Q: What does B3LYP-D4/C-PCM give for the aqueous cleavage of the In-N bond of [In(OH)3-NH2]⁻ (a cluster model of InN in an alkali) by H2O2 (keeping its O-O bond) (3 further explicit waters, etchant at 1 mol/L, a path on which the metal first binds the new group) (remark: this method missed its lab check; the metal has fewer neighbors than in many solids, so may react far more easily than its film; the metal may hold too few waters; ωB97M-V's barriers on metals are below measured ones)?
A: The increase in Gibbs energy at 25 °C across the pair of points setting the barrier in ωB97M-V is 34.8 kJ/mol.

Q: What does B3LYP-D4/C-PCM give for HF-induced splitting of Si(CH2SiH3)(OH)2-NHSiH3 (SiCN model cluster) at its Si–N bond under aqueous conditions (3 further explicit waters, etchant at 1 mol/L, associative path) (remark: this method missed its lab check; ωB97M-V's Si-N barriers are far below those from measured etch rates)?
A: The increase in Gibbs energy at 25 °C across the pair of points setting the barrier in ωB97M-V is 52.4 kJ/mol.

Q: What does B3LYP-D4/C-PCM give for Ge-Si bond oxidation in an aqueous medium with HO2⁻ as the oxidant (SiGe represented by a GeH(SiH3)F-SiH3 cluster) (3 further explicit waters, etchant at 1 mol/L, multistep oxidation) (remark: this method missed its lab check; ωB97M-V's barriers for Ge and SiGe are far above those from measured etch rates)?
A: The increase in Gibbs energy at 25 °C across the pair of points setting the barrier in ωB97M-V is 28.8 kJ/mol.

Q: What does B3LYP-D4/C-PCM give for the aqueous cleavage of the Si-O bond of Si(CH=CH2)(OH)2-OSiH3 (a cluster model of a low-k film or a silane's monolayer) by H3PO4 (3 further explicit waters, etchant at 1 mol/L, associative path) (remark: this method missed its lab check)?
A: The increase in Gibbs energy at 25 °C across the pair of points setting the barrier in ωB97M-V is 85.6 kJ/mol.

Task: estimate the B3LYP-D4/C-PCM result for the cleavage by aqueous HCl of the Sn–N bond in a Sn(OH)3-NHSn(OH)3 cluster modeling the oxidized surface of tin nitride (3 further explicit waters, etchant at 1 mol/L, its parts already together, a path on which the metal first binds the new group) (remark: this method missed its lab check; the metal has fewer neighbors than in many solids, so may react far more easily than its film; the metal may hold too few waters; ωB97M-V's barriers on metals are below measured ones; forms with a further bridge, which can be much lower, were left out).
Answer: increase in Gibbs energy at 25 °C across the pair of points setting the barrier in ωB97M-V 54.6 kJ/mol

Q: What does B3LYP-D4/C-PCM give for Si-Si bond cleavage in SiH2(SiH3)-SiH3 (a cluster model of silicon) by HF in aqueous solution (3 further explicit waters, etchant at 1 mol/L, direct path with no adduct) (remark: this method missed its lab check)?
A: The increase in Gibbs energy at 25 °C across the pair of points setting the barrier in ωB97M-V is 122.1 kJ/mol.

Task: estimate the B3LYP-D4/C-PCM result for the aqueous cleavage of the B-N bond of B(OH)2-NHBH2 (a cluster model of boron nitride) by acid hydrolysis with H3O⁺ (3 further explicit waters, etchant at 1 mol/L, associative path) (remark: this method missed its lab check; probably too high, as the hydronium must stay beside the bond).
Answer: increase in Gibbs energy at 25 °C across the pair of points setting the barrier in ωB97M-V 102.0 kJ/mol

Q: What does B3LYP-D4/C-PCM give for the Al-N hydrolysis step in acidic wet etching of AlN (modeled by the Al(OH)2(H2O)-NHAl(OH)2(H2O) cluster) with aqueous H3O⁺ (3 further explicit waters, etchant at 1 mol/L, hydrolysis) (remark: this method missed its lab check; the metal has fewer neighbors than in many solids, so may react far more easily than its film; the metal may hold too few waters; ωB97M-V's barriers on metals are below measured ones; forms with a further bridge, which can be much lower, were left out)?
A: The increase in Gibbs energy at 25 °C across the pair of points setting the barrier in ωB97M-V is 61.0 kJ/mol.

Task: estimate the B3LYP-D4/C-PCM result for the Ge-O hydrolysis step in acidic wet etching of GeO2 (modeled by the Ge(OH)F2-OGe(OH)3 cluster) with aqueous H3O⁺ (3 further explicit waters, etchant at 1 mol/L, associative path) (remark: this method missed its lab check; probably too high, as the hydronium must stay beside the bond).
Answer: increase in Gibbs energy at 25 °C across the pair of points setting the barrier in ωB97M-V 44.2 kJ/mol

Task: estimate the B3LYP-D4/C-PCM result for rupture of the Ga–O bond of Ga(OH)2(H2O)-OGa(OH)2(H2O) (a molecular model of Ga2O3) on attack by acetic acid in water (3 further explicit waters, etchant at 1 mol/L, a path on which the metal first binds the new group) (remark: this method missed its lab check; the metal has fewer neighbors than in many solids, so may react far more easily than its film; the metal may hold too few waters; ωB97M-V's barriers on metals are below measured ones; forms with a further bridge, which can be much lower, were left out).
Answer: increase in Gibbs energy at 25 °C across the pair of points setting the barrier in ωB97M-V 38.0 kJ/mol

Q: What does B3LYP-D4/C-PCM give for the OH⁻-induced Si-Si cleavage of Si(OSiH3)3-SiH3 in water (a cluster model of the Si side of the Si/native oxide interface) (3 further explicit waters, etchant at 1 mol/L, associative path) (remark: this method missed its lab check)?
A: The increase in Gibbs energy at 25 °C across the pair of points setting the barrier in ωB97M-V is 49.1 kJ/mol.

Q: What does B3LYP-D4/C-PCM give for HBr-induced splitting of Ga(OH)2(H2O)-PH2 (GaP model cluster) at its Ga–P bond under aqueous conditions (3 further explicit waters, etchant at 1 mol/L, its parts already together, a path on which the metal first binds the new group) (remark: this method missed its lab check; the metal has fewer neighbors than in many solids, so may react far more easily than its film; the metal may hold too few waters; ωB97M-V's barriers on metals are below measured ones)?
A: The increase in Gibbs energy at 25 °C across the pair of points setting the barrier in ωB97M-V is 63.1 kJ/mol.

Task: estimate the B3LYP-D4/C-PCM result for the NH3-assisted oxidation by H2O2 in water of the Si-Ge bond in a SiH2(GeH3)-GeH3 cluster representing SiGe (3 further explicit waters, etchant at 1 mol/L, its parts already together, multistep oxidation) (remark: this method missed its lab check; ωB97M-V's barriers for Ge and SiGe are far above those from measured etch rates).
Answer: increase in Gibbs energy at 25 °C across the pair of points setting the barrier in ωB97M-V 88.3 kJ/mol

Task: estimate the B3LYP-D4/C-PCM result for the oxidation by aqueous H2O2 of the Si–Si bond in silicon modeled as a Si(OH)F2–SiH3 cluster (3 further explicit waters, etchant at 1 mol/L, multistep oxidation) (remark: this method missed its lab check).
Answer: increase in Gibbs energy at 25 °C across the pair of points setting the barrier in ωB97M-V 60.6 kJ/mol

Task: estimate the B3LYP-D4/C-PCM result for the aqueous cleavage of the Ge-Ge bond of GeH2F-GeH3 (a cluster model of germanium) by water (3 further explicit waters, in pure water, associative path) (remark: this method missed its lab check; ωB97M-V's barriers for Ge and SiGe are far above those from measured etch rates).
Answer: increase in Gibbs energy at 25 °C across the pair of points setting the barrier in ωB97M-V 160.8 kJ/mol

Q: What does B3LYP-D4/C-PCM give for the aqueous reaction of water with the GaAs model cluster Ga(OH)2(H2O)-AsH2 that breaks the Ga–As bond (3 further explicit waters, in pure water, hydrolysis) (remark: this method missed its lab check; rough, as its top isn't a saddle; the metal has fewer neighbors than in many solids, so may react far more easily than its film; the metal may hold too few waters; ωB97M-V's barriers on metals are below measured ones)?
A: The increase in Gibbs energy at 25 °C across the pair of points setting the barrier in ωB97M-V is 86.8 kJ/mol.

Task: estimate the B3LYP-D4/C-PCM result for the aqueous cleavage of the Si-As bond of Si(OH)3-AsH2 (a cluster model of arsenic-doped silicon) by water (3 further explicit waters, in pure water, associative path) (remark: this method missed its lab check).
Answer: increase in Gibbs energy at 25 °C across the pair of points setting the barrier in ωB97M-V 86.8 kJ/mol

Task: estimate the B3LYP-D4/C-PCM result for the breaking of the Si-N bond of the SiN_x model cluster Si(NH2)3-NH2 by the H3PO4/H3O⁺ pair in water (3 further explicit waters, etchant at 1 mol/L, its parts already together, associative path) (remark: this method missed its lab check; probably overstates the barrier, as another protonated group would leave first; ωB97M-V's Si-N barriers are far below those from measured etch rates).
Answer: increase in Gibbs energy at 25 °C across the pair of points setting the barrier in ωB97M-V 83.2 kJ/mol

Task: estimate the B3LYP-D4/C-PCM result for the aqueous cleavage of the Sc-N bond of Sc(OH)2(H2O)-NHSc(OH)2(H2O) (a cluster model of ScN) by H2O2 (keeping its O-O bond) (3 further explicit waters, etchant at 1 mol/L, a path on which the metal first binds the new group) (remark: this method missed its lab check; the metal has fewer neighbors than in many solids, so may react far more easily than its film; the metal may hold too few waters; ωB97M-V's barriers on metals are below measured ones; forms with a further bridge, which can be much lower, were left out).
Answer: increase in Gibbs energy at 25 °C across the pair of points setting the barrier in ωB97M-V 55.0 kJ/mol

Q: What does B3LYP-D4/C-PCM give for the aqueous cleavage of the Zr-N bond of Zr(OH)3-NH2 (a cluster model of the oxidised surface of a nitride of Zr) by HF2⁻ (3 further explicit waters, etchant at 1 mol/L, a path on which the metal first binds the new group) (remark: this method missed its lab check; the metal has fewer neighbors than in many solids, so may react far more easily than its film; the metal may hold too few waters; ωB97M-V's barriers on metals are below measured ones)?
A: The increase in Gibbs energy at 25 °C across the pair of points setting the barrier in ωB97M-V is 49.8 kJ/mol.

Task: estimate the B3LYP-D4/C-PCM result for Si–C bond cleavage by HF in the low-k organosilicate cluster model SiF3-CH3 in aqueous solution (6 further explicit waters, etchant at 1 mol/L, associative path) (remark: this method missed its lab check).
Answer: increase in Gibbs energy at 25 °C across the pair of points setting the barrier in ωB97M-V 164.8 kJ/mol

Task: estimate the B3LYP-D4/C-PCM result for the aqueous cleavage of the Al-O bond of [Al(OH)3-OSi(OH)3]⁻ (a cluster model of a silicate of Al) by HF2⁻ (3 further explicit waters, etchant at 1 mol/L, a path on which the metal first binds the new group) (remark: this method missed its lab check; continuum solvation is poor at so high a charge; the metal has fewer neighbors than in many solids, so may react far more easily than its film; the metal may hold too few waters; ωB97M-V's barriers on metals are below measured ones; forms with a further bridge, which can be much lower, were left out).
Answer: increase in Gibbs energy at 25 °C across the pair of points setting the barrier in ωB97M-V 48.0 kJ/mol

Q: What does B3LYP-D4/C-PCM give for the aqueous cleavage of the Si-O bond of Si(OSiH3)2(SiH3)-OSiH3 (a cluster model of silicon's native oxide) by HF (3 further explicit waters, etchant at 1 mol/L, associative path) (remark: this method missed its lab check)?
A: The increase in Gibbs energy at 25 °C across the pair of points setting the barrier in ωB97M-V is 70.9 kJ/mol.

Task: estimate the B3LYP-D4/C-PCM result for the aqueous cleavage of the In-O bond of In(OH)2(H2O)-OIn(OH)2(H2O) (a cluster model of In2O3) by F⁻ (3 further explicit waters, etchant at 1 mol/L, a path on which the metal first binds the new group) (remark: this method missed its lab check; the metal has fewer neighbors than in many solids, so may react far more easily than its film; the metal may hold too few waters; ωB97M-V's barriers on metals are below measured ones; forms with a further bridge, which can be much lower, were left out).
Answer: increase in Gibbs energy at 25 °C across the pair of points setting the barrier in ωB97M-V 35.0 kJ/mol

Task: estimate the B3LYP-D4/C-PCM result for the wet-etch step in which aqueous F⁻ breaks the Ge-O bond of Ge(OH)3-OSiH3 (cluster model for SiGe oxide) (3 further explicit waters, etchant at 1 mol/L, associative path) (remark: this method missed its lab check).
Answer: increase in Gibbs energy at 25 °C across the pair of points setting the barrier in ωB97M-V 55.7 kJ/mol

Task: estimate the B3LYP-D4/C-PCM result for the aqueous cleavage of the In-O bond of In(OH)2(H2O)-OZn(OH)(H2O)2 (a cluster model of an oxide of In, Ga, Zn or Sn, such as IGZO or ITO) by oxalic acid (3 further explicit waters, etchant at 1 mol/L, a path on which the metal first binds the new group) (remark: this method missed its lab check; the metal has fewer neighbors than in many solids, so may react far more easily than its film; the metal may hold too few waters; ωB97M-V's barriers on metals are below measured ones; forms with a further bridge, which can be much lower, were left out).
Answer: increase in Gibbs energy at 25 °C across the pair of points setting the barrier in ωB97M-V 40.4 kJ/mol

Task: estimate the B3LYP-D4/C-PCM result for the aqueous cleavage of the Si-Si bond of Si(OSiH3)(SiH3)(OH)-SiH3 (a cluster model of silicon with oxygen) by F⁻ (3 further explicit waters, etchant at 1 mol/L, associative path) (remark: this method missed its lab check).
Answer: increase in Gibbs energy at 25 °C across the pair of points setting the barrier in ωB97M-V 53.3 kJ/mol

Task: estimate the B3LYP-D4/C-PCM result for Si-O scission by H2PO4⁻(aq) in Si(CH3)3-OSi(OH)3 (silylated oxide/low-k cluster model) (3 further explicit waters, etchant at 1 mol/L, direct path with no adduct) (remark: this method missed its lab check).
Answer: increase in Gibbs energy at 25 °C across the pair of points setting the barrier in ωB97M-V 121.7 kJ/mol

Q: What does B3LYP-D4/C-PCM give for the aqueous cleavage of the Si-O bond of Si(OSi(OH)3)2(OH)-OSi(OH)3 (a cluster model of SiO2) by OH⁻ (3 further explicit waters, etchant at 1 mol/L, associative path) (remark: this method missed its lab check)?
A: The increase in Gibbs energy at 25 °C across the pair of points setting the barrier in ωB97M-V is 75.6 kJ/mol.

Q: What does B3LYP-D4/C-PCM give for the oxidation of the germanium model compound GeH2(OH)–GeH3 at its Ge–Ge bond with AcOOH in water (3 further explicit waters, etchant at 1 mol/L, multistep oxidation) (remark: this method missed its lab check; B3LYP-D4 and ωB97M-V disagree, so the saddle may be misplaced; ωB97M-V's barriers for Ge and SiGe are far above those from measured etch rates)?
A: The increase in Gibbs energy at 25 °C across the pair of points setting the barrier in ωB97M-V is 78.9 kJ/mol.

Q: What does B3LYP-D4/C-PCM give for HF-induced Si–H bond rupture in Si(OH)2F-H in aqueous media (3 further explicit waters, etchant at 1 mol/L, associative path) (remark: this method missed its lab check)?
A: The increase in Gibbs energy at 25 °C across the pair of points setting the barrier in ωB97M-V is 79.8 kJ/mol.

Q: What does B3LYP-D4/C-PCM give for OH⁻-mediated Si–O bond scission in the SiO2 model cluster Si(OH)3-OSiF3 in water (3 further explicit waters, etchant at 1 mol/L, associative path) (remark: this method missed its lab check)?
A: The increase in Gibbs energy at 25 °C across the pair of points setting the barrier in ωB97M-V is 67.3 kJ/mol.